First-principles data

Task: estimate the DFT-PBE result for tetragonal AlFeLa2O6 [I4/m] (+3% biaxial (110) strain at constant perpendicular cell length) (remark: doubtful: the cells may be in different spin or electronic states, so their differences needn't come from the stated change).
Answer: largest spin moment on one atom 3.973 μB, energy relative to the unstrained cell -41.54 meV/atom and mean in-plane stress, positive in tension 6.603 GPa